With r2SCAN meta-GGA, we obtain for Pd_Cu^× in RhPdCuAl [F-43m, cubic] (32-atom cell) a mean outward displacement of first-shell atoms from the defect site of 0.060 Å and a maximum host-atom displacement Δr_max of 0.069 Å. Calculations on V_Sc^× in ScHf4In5 [P4/mmm, tetragonal] (40-atom cell) with r2SCAN meta-GGA yield a mean outward displacement of first-shell atoms from the defect site of -0.024 Å and a maximum host-atom displacement Δr_max of 0.052 Å. Calculations on a neutral Ag vacancy (site 4 of 4) in Ag9Ga2Sn [P4/mmm] (24-atom cell) with r2SCAN meta-GGA yield a mean outward displacement of first-shell atoms from the defect site of -0.049 Å and a maximum host-atom displacement Δr_max of 0.121 Å. With r2SCAN meta-GGA, we obtain for V_O^× in Cu7BiO12 [Im-3, cubic] (40-atom cell) a mean outward displacement of first-shell atoms from the defect site of 0.030 Å and a maximum host-atom displacement Δr_max of 0.157 Å. With HSE06 hybrid DFT, we obtain for V_S^× in HgZn2SSe2 [Cm, monoclinic] (36-atom cell) a mean outward displacement of first-shell atoms from the defect site of -0.087 Å and a maximum host-atom displacement Δr_max of 1.602 Å. With r2SCAN meta-GGA, we obtain for V_Se^× (site 5 of 6) in Na2In2GeSe6 [Cc, monoclinic] (44-atom cell) a mean outward displacement of first-shell atoms from the defect site of -0.081 Å and a maximum host-atom displacement Δr_max of 0.580 Å. With r2SCAN meta-GGA, we obtain for a neutral Al vacancy in MgHfAl2 [P4/mmm] (32-atom cell) a mean outward displacement of first-shell atoms from the defect site of -0.012 Å and a maximum host-atom displacement Δr_max of 0.130 Å. With r2SCAN+D3(BJ), we obtain for V_Se^× (site 2 of 4) in Se [P212121, orthorhombic] (32-atom cell) a mean outward displacement of first-shell atoms from the defect site of -0.738 Å and a maximum host-atom displacement Δr_max of 1.151 Å. Calculations on V_Ti^× (site 1 of 2) in Ti3NbPt12 [P4/mmm, tetragonal] (32-atom cell) with r2SCAN meta-GGA yield a mean outward displacement of first-shell atoms from the defect site of -0.014 Å and a maximum host-atom displacement Δr_max of 0.194 Å. With r2SCAN meta-GGA, we obtain for a neutral O vacancy (site 6 of 6) in MgCd3Zn2O6 [Cm] (24-atom cell) a mean outward displacement of first-shell atoms from the defect site of -0.093 Å and a maximum host-atom displacement Δr_max of 0.502 Å. With r2SCAN meta-GGA, we obtain for V_Cu^× (site 1 of 2) in ordered Cu3In0.5Ga0.5 [P-6m2, hexagonal] (24-atom cell) a mean outward displacement of first-shell atoms from the defect site of -0.012 Å and a maximum host-atom displacement Δr_max of 0.152 Å. Calculations on Ta_Fe^× in TaFe2Ni9 [P4/mmm, tetragonal] (48-atom cell) with DFT (PBEsol) yield a mean outward displacement of first-shell atoms from the defect site of 0.040 Å and a maximum host-atom displacement Δr_max of 0.049 Å. Calculations on V_Mn^× (site 2 of 2) in Mn3O4 [I41/a, tetragonal] (28-atom cell) with r2SCAN meta-GGA (remark: doubtful: the result may have an error that comes from the set-up or the analysis) yield a mean outward displacement of first-shell atoms from the defect site of 0.290 Å. With r2SCAN meta-GGA, we obtain for Cu_Si^× (3-fold site) in CaLa2Cu4Si4 [Immm, orthorhombic] (33-atom cell) a mean outward displacement of first-shell atoms from the defect site of 0.058 Å and a maximum host-atom displacement Δr_max of 0.086 Å. Calculations on a neutral O vacancy (next to 1 Al, 1 Mn and 1 W) in Al2MnWO8 [Cmmm] (48-atom cell) with r2SCAN meta-GGA yield a mean outward displacement of first-shell atoms from the defect site of 0.216 Å and a maximum host-atom displacement Δr_max of 0.340 Å. With r2SCAN meta-GGA, we obtain for V_S^× in HfAg3S4 [P-43m, cubic] (32-atom cell) a mean outward displacement of first-shell atoms from the defect site of 0.384 Å and a maximum host-atom displacement Δr_max of 0.580 Å. With DFT (PBEsol), we obtain for V_Te^× in AgAlSnTe4 [I-4, tetragonal] (35-atom cell) a mean outward displacement of first-shell atoms from the defect site of -0.110 Å and a maximum host-atom displacement Δr_max of 0.803 Å. With r2SCAN meta-GGA, we obtain for V_Se^× (4-fold site) in RbKSe5 [Cm, monoclinic] (28-atom cell) a mean outward displacement of first-shell atoms from the defect site of 0.238 Å and a maximum host-atom displacement Δr_max of 1.683 Å. Calculations on a neutral Ba vacancy (site 1 of 3) in Ba3MgTaNbO9 [P3m1] (30-atom cell) with r2SCAN meta-GGA yield a mean outward displacement of first-shell atoms from the defect site of 0.030 Å and a maximum host-atom displacement Δr_max of 0.173 Å. Calculations on V_Hf^× in Ti2HfNb2C5 [R3m, rhombohedral] (40-atom cell) with r2SCAN meta-GGA (remark: doubtful: the cell's symmetry or starting geometry may have kept it from a lower structure) yield a mean outward displacement of first-shell atoms from the defect site of 0.069 Å and a maximum host-atom displacement Δr_max of 0.075 Å. Calculations on V_Zn^× (8-fold site) in ordered Pd2ZnSn0.5Ge0.5 [P4/mmm, tetragonal] (32-atom cell) with r2SCAN meta-GGA yield a mean outward displacement of first-shell atoms from the defect site of 0.000 Å and a maximum host-atom displacement Δr_max of 0.056 Å. Calculations on V_Ni^× (site 3 of 3) in PtNi5Al6 [Cmmm, orthorhombic] (36-atom cell) with r2SCAN meta-GGA yield a mean outward displacement of first-shell atoms from the defect site of -0.047 Å and a maximum host-atom displacement Δr_max of 0.056 Å. With r2SCAN meta-GGA, we obtain for a neutral In vacancy in BaIn2Sb [P4mm] (32-atom cell) a mean outward displacement of first-shell atoms from the defect site of -0.050 Å and a maximum host-atom displacement Δr_max of 0.089 Å. With r2SCAN meta-GGA, we obtain for V_Mn^× in HfMnO4 [P2/c, monoclinic] (24-atom cell) (remark: not the ground state; doubtful) a mean outward displacement of first-shell atoms from the defect site of 0.188 Å and a maximum host-atom displacement Δr_max of 0.269 Å.